Calculated properties

[r²SCAN+rVV10 shifted to the HSE06 gap] sodium americium chloride Na3AmCl6 (space group R3): long-wavelength refractive index = 1.62, optical dielectric constant = 2.63, RI at 589 nm = 1.64, zero-frequency electronic birefringence Δn(0) = 0.007, double refraction for 589 nm light = 0.007, V-number = 44
[r²SCAN+rVV10 shifted to the HSE06 gap] sodium yttrium protactinium sulfide Na2Y2PaS6 (space group C2/m): long-wavelength refractive index = 2.21, optical dielectric constant = 4.88, RI at 589 nm = 2.49, zero-frequency electronic birefringence Δn(0) = 0.197, double refraction for 589 nm light = 0.492, absorption threshold for vertical transitions at α = 1 μm⁻¹ = 1.91 eV
[r²SCAN+rVV10 shifted to the HSE06 gap] Ba4BiTe2Br (space group I4/mmm): long-wavelength refractive index = 2.56, optical dielectric constant = 6.55, RI at 589 nm = 2.74, zero-frequency electronic birefringence Δn(0) = 0.079, double refraction for 589 nm light = 0.128, absorption threshold for vertical transitions at α = 1 μm⁻¹ = 1.08 eV
[r²SCAN shifted to the HSE06 gap] antifluorite K2O (space group Fm-3m): long-wavelength refractive index = 1.69, optical dielectric constant = 2.87, RI at 589 nm = 1.75, V-number = 16, absorption threshold for vertical transitions at α = 1 μm⁻¹ = 3.67 eV, calculated absorption edge offset above E_g = 0.51 eV
[r²SCAN+U shifted to the HSE06 gap] Gd3Fe4CmO12 (space group Pm): long-wavelength refractive index = 2.24, optical dielectric constant = 5.00, RI at 589 nm = 2.32, zero-frequency electronic birefringence Δn(0) = 0.036, double refraction for 589 nm light = 0.042, V-number = 19
[r²SCAN+U shifted to the HSE06 gap] AgMnScCl6 (space group P-31c): long-wavelength refractive index = 1.87, optical dielectric constant = 3.51, RI at 589 nm = 1.92, zero-frequency electronic birefringence Δn(0) = 0.014, double refraction for 589 nm light = 0.013, V-number = 27
[r²SCAN+rVV10 shifted to the HSE06 gap] K2SrCuCl5 (space group Cmc21): long-wavelength refractive index = 1.67, optical dielectric constant = 2.80, RI at 589 nm = 1.70, zero-frequency electronic birefringence Δn(0) = 0.028, double refraction for 589 nm light = 0.033, V-number = 41
[r²SCAN+rVV10 shifted to the HSE06 gap] C16H14BrNO2 (space group P21): long-wavelength refractive index = 1.74, optical dielectric constant = 3.03, RI at 589 nm = 1.78, zero-frequency electronic birefringence Δn(0) = 0.098, double refraction for 589 nm light = 0.105, V-number = 27
[r²SCAN shifted to the HSE06 gap] Ba3Tb2IrO9 (space group P-3m1): long-wavelength refractive index = 2.26, optical dielectric constant = 5.10, RI at 589 nm = 2.69, zero-frequency electronic birefringence Δn(0) = 0.065, double refraction for 589 nm light = 0.404, absorption threshold for vertical transitions at α = 1 μm⁻¹ = 2.19 eV
[r²SCAN+U+rVV10 shifted to the HSE06 gap] FeH2C8O8F12 (space group P-1): long-wavelength refractive index = 1.50, optical dielectric constant = 2.25, RI at 589 nm = 1.52, zero-frequency electronic birefringence Δn(0) = 0.080, double refraction for 589 nm light = 0.089, V-number = 37
[r²SCAN+U shifted to the HSE06 gap] cesium chromium oxide CsCr3O8 (space group Pnma): long-wavelength refractive index = 2.12, optical dielectric constant = 4.48, RI at 589 nm = 2.24, zero-frequency electronic birefringence Δn(0) = 0.051, double refraction for 589 nm light = 0.086, V-number = 11
[r²SCAN shifted to the HSE06 gap] NaRhSeS (space group R3m): long-wavelength refractive index = 3.08, optical dielectric constant = 9.50, RI at 589 nm = 3.98, zero-frequency electronic birefringence Δn(0) = 0.511, double refraction for 589 nm light = 0.693, absorption threshold for vertical transitions at α = 1 μm⁻¹ = 1.96 eV
[r²SCAN+rVV10 shifted to the HSE06 gap] potassium cadmium zinc arsenide K2CdZnAs2 (space group Ibam): long-wavelength refractive index = 2.91, optical dielectric constant = 8.46, RI at 589 nm = 3.36, zero-frequency electronic birefringence Δn(0) = 0.245, double refraction for 589 nm light = 0.209, absorption threshold for vertical transitions at α = 1 μm⁻¹ = 1.32 eV
[r²SCAN shifted to the HSE06 gap] Na3La9O3(BO3)8 (space group P-62m): long-wavelength refractive index = 1.83, optical dielectric constant = 3.36, RI at 589 nm = 1.86, zero-frequency electronic birefringence Δn(0) = 0.059, double refraction for 589 nm light = 0.063, V-number = 50
[r²SCAN shifted to the HSE06 gap] sodium sulfide NaS3 (space group P21/c): long-wavelength refractive index = 2.44, optical dielectric constant = 5.96, RI at 589 nm = 3.06, zero-frequency electronic birefringence Δn(0) = 0.564, double refraction for 589 nm light = 1.318, absorption threshold for vertical transitions at α = 1 μm⁻¹ = 1.43 eV
[r²SCAN shifted to the HSE06 gap + spin-orbit coupling] Fr2PbI2Cl2 (space group I4/mmm): long-wavelength refractive index = 1.98, optical dielectric constant = 3.93, RI at 589 nm = 2.17, zero-frequency electronic birefringence Δn(0) = 0.139, double refraction for 589 nm light = 0.141, absorption threshold for vertical transitions at α = 1 μm⁻¹ = 2.22 eV
[r²SCAN shifted to the HSE06 gap] radium lanthanum americium oxide Ra2LaAmO6 (space group I4/m): long-wavelength refractive index = 2.09, optical dielectric constant = 4.35, RI at 589 nm = 2.15, zero-frequency electronic birefringence Δn(0) = 0.023, double refraction for 589 nm light = 0.027, V-number = 23
[r²SCAN+rVV10 shifted to the HSE06 gap] potassium yttrium uranium sulfide K3Y2US6 (space group C2/m): long-wavelength refractive index = 2.41, optical dielectric constant = 5.79, RI at 589 nm = 2.00, zero-frequency electronic birefringence Δn(0) = 0.364, double refraction for 589 nm light = 0.131, absorption threshold for vertical transitions at α = 1 μm⁻¹ = 1.04 eV
[r²SCAN shifted to the HSE06 gap] K3Gd(PO4)2 (space group P21/m): long-wavelength refractive index = 1.61, optical dielectric constant = 2.59, RI at 589 nm = 1.62, zero-frequency electronic birefringence Δn(0) = 0.011, double refraction for 589 nm light = 0.012, V-number = 86
[r²SCAN+rVV10 shifted to the HSE06 gap] C20H28Na2O26Zn (space group C2/m): long-wavelength refractive index = 1.69, optical dielectric constant = 2.85, RI at 589 nm = 1.74, zero-frequency electronic birefringence Δn(0) = 0.333, double refraction for 589 nm light = 0.374, V-number = 19
[r²SCAN+U+rVV10 shifted to the HSE06 gap] thallium chromium chloride TlCrCl3 (space group Pnma): long-wavelength refractive index = 1.97, optical dielectric constant = 3.90, RI at 589 nm = 2.03, zero-frequency electronic birefringence Δn(0) = 0.023, double refraction for 589 nm light = 0.032, absorption threshold for vertical transitions at α = 1 μm⁻¹ = 2.87 eV
[r²SCAN+rVV10 shifted to the HSE06 gap] magnesium cadmium chloride Mg3CdCl8 (space group R-3m): long-wavelength refractive index = 1.74, optical dielectric constant = 3.02, RI at 589 nm = 1.76, zero-frequency electronic birefringence Δn(0) = 0.032, double refraction for 589 nm light = 0.034, V-number = 49
[r²SCAN shifted to the HSE06 gap] potassium silver zirconium sulfide KAgZrS3 (space group P21/m): long-wavelength refractive index = 2.48, optical dielectric constant = 6.13, RI at 589 nm = 2.73, zero-frequency electronic birefringence Δn(0) = 0.253, double refraction for 589 nm light = 0.376, absorption threshold for vertical transitions at α = 1 μm⁻¹ = 2.34 eV
[r²SCAN shifted to the HSE06 gap + spin-orbit coupling] bismuth indium fluoride BiInF4 (space group I41/amd): long-wavelength refractive index = 2.01, optical dielectric constant = 4.04, RI at 589 nm = 2.16, zero-frequency electronic birefringence Δn(0) = 0.004, double refraction for 589 nm light = 0.001, absorption threshold for vertical transitions at α = 1 μm⁻¹ = 2.50 eV